{"compound": "AgLaO8Se2", "space_group": "P-1, No. 2", "system": "(0 1 0) facet, outermost layer O, subsurface O and AgO", "method": "DFT-r2SCAN", "outer atoms move out from slab middle (O) [Å]": -0.11}
{"compound": "scandium niobium carbide ScNb4C4", "space_group": "I4/m, No. 87", "system": "(3 1 0) facet, outermost layer Nb, subsurface ScNb2C4", "method": "DFT-r2SCAN", "outer atoms move out from slab middle (Nb) [Å]": -0.26}
{"compound": "BaNi2(PO4)2", "space_group": "R-3", "system": "(0001) surface, ending in half a plane of Ba over O", "method": "r²SCAN+U", "outer atoms move out from slab middle (Ba) [Å]": -0.48}
{"compound": "cubic perovskite BaO3V", "system": "(1 1 1) facet, outermost layer half a layer of V, subsurface BaO3", "method": "DFT-r2SCAN", "outer atoms move out from slab middle (V) [Å]": -0.26}